KLaRuO4 (I4mm, #107), (001) in-plane biaxial strain of +3% by revPBE → volume 14.7 Å³ per atom